First-principles data

Formula  Space group  Case  Functional  Remark  Result
Ta  Im-3m  in uniaxial strain normal to (100), lateral lattice held  PBEsol  -  true tensile stress (at 18% tensile strain) 29.5 GPa
alpha-quartz SiO2  P3221  interstitial Li, in its lowest form at each charge  DD-r²SCAN  not checked against measurements  lowest principal value of the elastic dipole (positive if it expands the crystal) (charge +1, Fermi level at the valence band top) -0.2 eV; middle principal value of the elastic dipole (positive if it expands the crystal) (charge +1, Fermi level at the valence band top) 0.9 eV; highest principal value of the elastic dipole (positive if it expands the crystal) (charge +1, Fermi level at the valence band top) 1.9 eV
(0001)-oriented graphite  -  one impact of a neutral 30 eV Ar atom, incident along the normal, on a line that passes 0.70 Å from C at the top and 0.72 Å from C at the top, slab at 0 K, depths below the host's highest atom, negative above it  r²SCAN molecular dynamics  one trajectory, not a mean  distance from the projectile to its nearest atom (at 71 fs) 3.09 Å; distance from the projectile to its nearest atom (at 96.4 fs) 2.97 Å; distance from the projectile to its nearest atom (at 118 fs) 2.93 Å; distance from the projectile to its nearest atom (at 137.3 fs) 3.24 Å; distance from the projectile to its nearest atom (at 156.9 fs) 3.84 Å
amorphous C96H54 (a-C:H, [H] = 36 at.%)  -  reaction C=C + HF → C(F)-CH of one molecule with one C=C bond, at one 1.37 Å bond picked for a low product, with the attacked C bonded to 1 H and 2 C, and the double bond's other C to 3 C at angles of 108° and 127° to the bond  PBE0-D3(BJ) on r²SCAN+rVV10 geometries  not checked against measurements; the glass is a bond-switching model  energy of the molecule beside the bond before it reacts (relative to the free gas and the empty glass) -0.32 eV
the aqueous cleavage of the Hf-N bond of Hf(OH)3-NH2 (a cluster model of the oxidised surface of a nitride of Hf) by H2O2 (keeping its O-O bond)  -  3 further explicit waters, etchant at 1 mol/L, a path on which the metal first binds the new group  ωB97M-V/SMD//B3LYP-D4  this method missed its lab check; includes the metal's uptake of water; the metal may hold too few waters  electronic energy of the reactant complex relative to the separated reactants -186.3 kJ/mol; electronic energy of the first transition state relative to the separated reactants (Hf-O forms) -150.9 kJ/mol; electronic energy of the first intermediate relative to the separated reactants (with the bond whole and a new group other than water on the metal) -172.1 kJ/mol; electronic energy of the second transition state relative to the separated reactants (2 H transfers) -137.2 kJ/mol; electronic energy of the second intermediate relative to the separated reactants (with the bond whole and a new group other than water on the metal) -197.5 kJ/mol; electronic energy of the third transition state relative to the separated reactants (Hf-O forms and 2 H transfers) -164.4 kJ/mol
SiH2I(a) → SiH2(a) + I(a) on the Si-terminated (111) face of NiSi2  -  -  rev-vdW-DF2  not checked against measurements  reaction energy (each species adsorbed separately) -0.14 eV
aqueous conversion of [WO2(C2H4O2)2(OH)2] (distorted octahedral, singlet, ligand bound by 2 carboxyl O, protonated at carboxyl O ×2) to [WO(C2H3O2)(C2H4O2)(OH)3] (octahedral, singlet, ligand bound by 2 carboxyl O, protonated at carboxyl O)  -  balanced by liquid water; ligand, in any protonation state: acetate  PBE0-D3(BJ)/SMD//B3LYP-D4 with no outer waters  not checked against measurements  standard Gibbs energy change at 25 °C 8.2 kJ/mol
low-density a-InGaZnO4 (ρ = 5.53 g/cm³)  -  In atom (bonded to 6 O at 2.08 to 2.60 Å), defect-free, quenched sample 3  HSE06 on r²SCAN geometries  such values missed their lab check, which had only other elements; a learned potential made the glass  quadrupole coupling C_Q of ¹¹⁵In 151 MHz
amorphous In-Ga-Zn-O (In:Ga:Zn = 10:1:1)  -  O atom (bonded to 3 In and 1 Zn at 2.00 to 2.49 Å), defect-free, quenched sample 1  r²SCAN  such values missed their lab check; a learned potential made the glass  quadrupole coupling C_Q of ¹⁷O 1.76 MHz; field-gradient asymmetry η 0.51
electron-induced loss of a singly charged iodine cation from gas-phase TiCl2I leaving neutral TiCl2 and 2 free electrons  -  -  B2GP-PLYP-D3(BJ)//ωB97X-D3(BJ)  not checked against measurements; includes a large, rough spin-orbit shift  thermochemical threshold energy at 0 K 13.34 eV
isolated neutral Al–W diatomic system  -  lowest electronic state found, relative to the separate atoms  scalar-relativistic Hartree-Fock  not checked against measurements  interaction energy (0.6 Å apart) 759.0 eV; interaction energy (0.7 Å apart) 447.3 eV; interaction energy (0.8 Å apart) 281.9 eV
beta-Ga2O3  C2/m  point defect Ca_Ga, octahedral Ga site, charge -1  PBEsol  -  distance from Ca to O (the nearest O) 2.16 Å; stretching force constant between Ca and O (the nearest O) 6.9 eV/Å²; distance from Ca to O (the 2nd to 3rd nearest O) 2.19 Å; stretching force constant between Ca and O (the 2nd to 3rd nearest O) 5.8 eV/Å²; distance from Ca to O (the 4th nearest O) 2.27 Å; stretching force constant between Ca and O (the 4th nearest O) 3.9 eV/Å²
grain-boundary B in fcc Ir, S11 (113)[1-10] symmetric tilt boundary  -  one solute atom per 0.86 nm²  r²SCAN  not checked against measurements  free-surface segregation energy from an interstitial site in bulk Ir (negative if bound) (solute at its most stable site on either fracture surface) -2.08 eV
sublimation of 1/4 mol of solid W4Cl16S4 to give 1 mol of gaseous WCl4S  -  molecular crystal, space group P21/c, 2 formula units per primitive cell  r²SCAN-D4//rev-vdW-DF2  the same calculation in rev-vdW-DF2 missed its lab check on differences between like compounds  static sublimation energy (no vibrations) 74.7 kJ/mol; sublimation enthalpy at 298 K 69.7 kJ/mol
amorphous phase of Si2N2O  -  one Kr atom, at one cell's bottleneck, in a ring of 6 Si, 5 N and 1 O atoms, centred 1.72 Å from the nearest atom of the undisturbed glass, closest contact Kr to Si 2.35 Å  transition-state theory on r²SCAN+rVV10  not checked against measurements; a learned potential made the glass; bonds of the glass change; uncertain by an order of magnitude or more; a real film may be far more permeable  log10 of the permeability in mol/(m s Pa) (that cell's, dilute gas, 25 °C) -124.3; log10 of the permeability in mol/(m s Pa) (that cell's, dilute gas, 200 °C) -83.8; log10 of the permeability in mol/(m s Pa) (that cell's, dilute gas, 400 °C) -63.3; log10 of the permeability in mol/(m s Pa) (that cell's, dilute gas, 900 °C) -42.5
tellurantimony (Sb2Te3)  -  point defect P_i  r²SCAN+rVV10 with HSE06 band edges + a hydrogenic model with r²SCAN's band mass  an unsure finite-size correction; a lower state may be missing; spin-orbit coupling matters here, and is left out; this method missed its lab check  transition level above valence band (0/-1) 0.00 eV; transition level below conduction band (0/-1) 0.43 eV
gas-phase electron–SiHBr collision process yielding the SiH⁺ fragment ion, a neutral Br atom and 2 free electrons  -  -  ωB97M-V//ωB97X-D3(BJ)  not checked against measurements  thermochemical threshold energy at 0 K 11.48 eV
otherwise H-terminated Si0.75Ge0.25(001)-(2×1), coherently strained to Si (−1.0% strain)  -  reaction Si2H6(g) → SiH3* + SiH3* (dissociative adsorption) at the two atoms of one dimer (bare Si and bare Si), 2.36 nm² cell  transition-state theory on ωB97M-V//r²SCAN+rVV10 with a CCSD(T) cluster correction  r2SCAN+rVV10 missed its lab check on barriers; one random arrangement of the alloy  log10 of the rate constant of crossing the barrier in s⁻¹ (from the adsorbed state, 800 °C) 9.5; log10 of the rate constant of crossing the barrier in s⁻¹ (from the adsorbed state, 1000 °C) 10.0
bare Al(111)  -  surface Al atom (bonded to 6 Al, and to Mo of the adsorbate; 0.4 Å above the adsorbate-free surface's top heavy atom) beside reacted MoO2Cl2 (split into ClMo (on Al), 2 × O (on Al) and Cl (on Al)), coverage 0.91 per nm²  r²SCAN ΔSCF on r²SCAN+rVV10 geometries  its lab check passed, but had no case like this; other products may be lower  core-level Al 2p3/2 binding energy (from the Fermi level, calibrated to one measured line) 72.70 eV; core-level Al 2p3/2 binding-energy shift (relative to the substrate's own line) 0.05 eV; initial-state part of the Al 2p3/2 shift (relative to the substrate's own line) 0.05 eV; final-state (screening) part of the Al 2p3/2 shift (relative to the substrate's own line) 0.00 eV
bare Ru(0001)  -  surface Ru atom (bonded to H and 9 Ru, and to C of the adsorbate; level with the adsorbate-free surface's top heavy atom; one of 2 alike) beside the adsorbed product of the step Et* → CH2=CH2* + H* (earlier: Et is adsorbed alone), coverage 0.99 per nm²  r²SCAN+rVV10  the product may have lower forms  bond length Ru-H 1.95 Å; shortest bond length Ru-Ru 2.58 Å; longest bond length Ru-Ru 2.77 Å; bond length Ru-C (to the adsorbate) 2.33 Å
diamond cubic Si  Fd-3m  Sb on Si's site next to a vacancy of Si, charge 0, spin 1/2, about Cs symmetry, nucleus: Si with 4 Si at 2.36 Å, 3.83 Å from the atom with the most spin  DD-PBE0 on HSE06 geometries  the ground state is unsure  net spin on the atom (in its Voronoi cell) 0.038 electrons
clean TiN(100)  -  reaction [C4H7O]* + Ru(chd)(CO)3 → [C4H7O]Ru(chd)(CO)2* + CO (Ru(chd)(CO)3 = tricarbonyl(1,3-cyclohexadiene)ruthenium) at a full inhibitor layer of butanal (bound by butanal → C4H7O* + ½ H2; 5.6 per nm²), less one molecule per cell,, 1.78 nm² cell  r²SCAN+rVV10  -  reacting Ru-O distance at the transition state 2.92 Å; reacting Ru-C distance at the transition state 2.63 Å
amorphous Al2O3 surface with an OH density of 7.2 nm⁻²  -  reaction O-H* + Ru(EtCp)2 → O-Ru(EtCp)* + EtCpH (Ru(EtCp)2 = bis(ethylcyclopentadienyl)ruthenium) at a full inhibitor layer of butylphosphonic acid (bound by BuPO3H2 + OH* → PC4H10O3* + H2O; 5.4 per nm²), 1.11 nm² cell  ωB97M-V//r²SCAN+rVV10  not checked against measurements; from a constrained structure, not a true saddle; one patch of a glass that a learned potential made; the reference layer relaxed to a lower form; the slab has a lower form  transition-state energy (relative to the separated reactants) 11.41 eV; activation barrier (from the adsorbed state) 12.27 eV; shift of the transition-state energy by the inhibitor (inhibited less uninhibited surface, each at its best site) 10.39 eV
clean C54-TiSi2(001)  -  reaction Ru(acac)2(CO)2 → Ru(acac)2(CO)* + CO* (with further changes of bonds; Ru(acac)2(CO)2 = bis(acetylacetonato)dicarbonylruthenium), 1.57 nm² cell  r²SCAN+rVV10  the slab has a lower form  Bader charge of the reacting Ti atom at the transition state 1.38 e; Bader charge of the reacting Si atom at the transition state 0.38 e; Bader charge of the reacting Ru atom at the transition state 0.83 e; Bader charge of the reacting C atom at the transition state -0.17 e
the gas-phase reaction AlHI2 → AlI + HI  -  -  rev-vdW-DF2//PBE0-D3(BJ)  the same calculation in ωB97M-V missed its lab check on main-group barriers  activation enthalpy at 298 K (one step) 194.8 kJ/mol
elementary step NH2* → NH* + H* on Si-terminated MoSi2(10-11) (hexagonal phase)  -  -  rev-vdW-DF2  not checked against measurements  reaction energy (each species adsorbed separately) 0.14 eV
hydrogen-passivated Si0.5Ge0.5(100)-2×1 surface (one H on each dimer atom)  -  surface Ge atom (bonded to H and 2 Ge, and to Sn of the adsorbate; 0.1 Å above the adsorbate-free surface's top heavy atom) beside reacted Sn(NMe2)4 (split into C6H18N3Sn (on Ge) and C2H6N (on Si)), coverage 0.82 per nm²  r²SCAN+rVV10  one random arrangement of the alloy; other products may be lower  bond length Ge-H 1.56 Å; bond length Ge-Ge 2.45 Å; bond length Ge-Sn (to the adsorbate) 2.65 Å
O on the clean (001) surface of monoclinic WO3  -  coverage 0.92 per nm²  r²SCAN+rVV10  -  shortest bond from adsorbate O to surface W 1.89 Å; shortest bond from adsorbate O to surface O 1.44 Å
electron-induced cleavage of a free Co(CO)2(NO)(NH3) molecule into neutral Co(CO)(NO)(NH3), the CO⁺ fragment ion and 2 outgoing electrons  -  -  r²SCAN-D4//ωB97X-D3(BJ)  not checked against measurements  thermochemical threshold energy at 0 K 15.51 eV
zinc-blende AlP  F-43m  Ti on Al's site, charge +1, no free-carrier scattering, 1e20 defects/cm³  PBEsol (partly with r²SCAN force constants) + T-matrix and Boltzmann transport  the same calculation in r2SCAN missed its lab check on dopants that give free carriers; the defect's scattering is probably a little low  lattice thermal conductivity at 300 K (free paths limited by boundaries to 20 nm) 9.35 W/(m K); lattice thermal conductivity at 300 K (free paths limited by boundaries to 100 nm) 18.4 W/(m K); lattice thermal conductivity at 300 K (free paths limited by boundaries to 1000 nm) 32.0 W/(m K)
adsorbed Ir6 cluster on otherwise adsorbate-free wurtzite ZnO(10-10)  -  -  r²SCAN+rVV10  this method missed its lab check; reactions weren't searched for, so a lower one may exist  energy of a form that breaks surface bonds, relative to the lowest intact form -1.59 eV
cobalt cluster containing 2 atoms, supported on copper(111)  -  lowest form found, unreacted with the surface  RPBE  the same calculation in r2SCAN+rVV10 missed its lab check  binding energy per atom against isolated adatoms (positive if bound) 0.28 eV; energy to detach one atom as an isolated adatom 0.57 eV; energy per atom relative to the bulk metal 1.67 eV; binding energy per atom against free atoms (positive if bound) 2.68 eV